First-principles data

CsCuBr3 in C2221, (001) surface, ending in CsBr over Br and, on the other side, ending in Br over Cu by r2SCAN+rVV10 => avg. surface energy γs 0.29 J m-2, offset of occupied surface levels above the VB edge 0.20 eV, isotropic part of the mean tensile surface stress 0.1 N/m
cubic diamond (C), S-C pair (S_C–Cᵢ) by HSE06 (remark: the host may rearrange around S_C–C_i(-1); shallow levels aren't counted) => most negative stable charge state -1 e
monoclinic K2 Nd1 P2 S7 (102̄) in #14, top layer K, then S, from the bulk band edges by HSE06 (remark: 4f levels left out) => E_vac − E_VBM 5.68 eV
rhombohedral Ba1 F6 Pt1 (011̄2) in #166, top layer F, then 2 F, from the bulk band edges by HSE06 => electron affinity χ 4.49 eV
Ba3LaRu2O9 in P63/mmc, (0001) surface, ending in half a plane of La over 3 O, from the bulk band edges by HSE06 => electron affinity χ 0.98 eV
Ba3Sn2P4 in P21/c, (10-1) surface, ending in Sn over P by r2SCAN+rVV10 => specific surface energy 0.56 J m-2
HfZrO4 in Pc, Ga on Hf's site next to interstitial H, an ordered alloy by PBE0 => binding energy Eb ((Ga_Hf–Hᵢ)⁺ from Ga_Hf⁰ + Hᵢ⁺, energy cost of separating the pair) 0.28 eV, binding energy Eb ((Ga_Hf–Hᵢ)⁰ from Ga_Hf⁻ + Hᵢ⁺, energy cost of separating the pair) 0.59 eV, binding energy Eb ((Ga_Hf–Hᵢ)²⁻ from Ga_Hf⁻ + Hᵢ⁻, energy cost of separating the pair) -0.01 eV
triclinic Ag10 O13 Si4 in #2, C atom occupying an O lattice site (CO), Wyckoff position 2i (0.18, 0.12, 0.22) by r2SCAN with HSE06 band edges => number of unpaired electrons (q = +1) 1, number of unpaired electrons (q = 0) 0.00, number of unpaired electrons (q = -1) 1
tetragonal Mn5 Sn7 (110) in #107, top layer 2 Mn, then MnSn₃ by r2SCAN => work function 3.86 eV
tetragonal As1 O1 Se2 Y1 in #129 by r2SCAN+rVV10 => calculated monolayer band gap 0.07 eV
tetragonal Ag1 Al1 Mg2 Te4 in #121, neutral Ag vacancy (VAg), Ag-rich by r2SCAN+rVV10 => formation energy before relaxation 1.31 eV
IrSiS in P21/c, Ir vacancy by r2SCAN with HSE06 band edges => zero-phonon line energy E_ZPL for capture of an electron by the defect with charge +1 1.02 eV, relaxation energy for electron capture in charge state +1 0.31 eV, mean phonon energy of the q → q − 1 electron-capture transition with q = +1 35 meV, HR factor S, lower limit (e⁻ capture, charge state +1) 8.9, classical electron capture barrier ΔEb (initial charge +1) 0.40 eV, PL band maximum ħω_max for radiative capture of a CBM electron in charge state +1 0.71 eV
RhSnTe4 in C2/m by r2SCAN+rVV10 => exfoliation energy per unit area 26.9 meV/Å^2, E_exfol/atom 126 meV/atom, exfoliation energy E_exf referenced to a more stable stacking sequence 29.8 meV/Å^2, Fermi-level DOS of the isolated layer 0.29 per eV per atom, work function of the layer 5.24 eV
C1 Si1, Zn diffusing interstitially, 4H, q = 0 by RPA+ on r2SCAN's orbitals (remark: r2SCAN's own value at that k-point differs by 0.40 eV from that with the cell's usual sampling, so the defect's levels disperse or its state differs; this method missed its lab check) => (0 0 1) in-plane migration barrier 0.73 eV
monoclinic B2 Mg1 O5 Sr1 in #14, O vacancy (VO), 4e Wyckoff site, (x, y, z) = (0.15, 0.62, 0.87) by r2SCAN with HSE06 band edges => transition level (2+/0) above Ev 3.37 eV, transition level (2+/0) below Ec 3.26 eV, acceptor level (0/−) above Ev 6.11 eV, acceptor level (0/−) below Ec 0.51 eV, double acceptor level (−/2−) above Ev 6.31 eV, double acceptor level (−/2−) below Ec 0.32 eV
tetragonal F4 Nb1 (001) in #139, top layer F, then NbF₂ by r2SCAN+rVV10 => site-projected magnetic moment of the outermost Nb atoms 0.40 μ_B